Computed values

| Formula | Symmetry | System | Method | Remark | Result |
|---|---|---|---|---|---|
| MgPt$_{7}$ | No. 225 | substitutional Fe on the Pt site (Fe$_{Pt}$) (next to 12 Pt), dopant: Fe, 3.57% | TM | - | density of states within about 0.4 eV of the Fermi level 0.957 states/eV per atom; spin polarisation near the Fermi level 1.33 %; net spin moment of the cell 4.466 μB; largest spin moment on one atom 3.198 μB |
| Ga$_{5}$Ge | No. 65 | (010)-oriented surface, 6.0-Å-thick slab | DFT (LDA) | - | work function 4.65 eV |
| HfW$_{3}$N$_{2}$ | No. 99 | substitutional Bi on the W site (Bi$_{W}$) (site 3 of 3), dopant: Bi, 16.7% | hybrid DFT (HSE06) | - | density of states within about 0.4 eV of the Fermi level 0.287 states/eV per atom |
| ordered TaW$_{0.5}$Mo$_{0.5}$ | No. 216 | neutral W vacancy defect (Vac$_{W}$), 32-atom supercell, referenced to the pure elements | hybrid DFT (HSE06) | doubtful: it includes the strain energy of another functional's geometry | formation energy 4.59 eV |
| Nb$_{4}$W$_{5}$ | No. 139 | (100)-oriented surface, 4.8-Å-thick slab | DFT (r2SCAN) | - | work function 3.84 eV |
| ordered Cd$_{0.5}$Zn$_{0.5}$Te$_{0.25}$S$_{0.75}$ | No. 8 | - | DFT (PBEsol) | doubtful: the gap is so narrow that the bands may be inverted | mean electron effective mass 0.11 m_e |
| TaRhNiZn | No. 119 | substitutional W on the Ta site (W$_{Ta}$), site fraction 1/8 | DFT (r2SCAN) | doubtful: the average over energy may be far from the value at the Fermi level itself, and can even change the other way | density of states within about 0.4 eV of the Fermi level 0.541 states/eV per atom |
| CoAl$_{2}$ | No. 123 | neutral native Co interstitial (Co$_{i}$), supercell of 24 atoms | BEEF-vdW | - | density of states within about 0.4 eV of the Fermi level 0.464 states/eV per atom |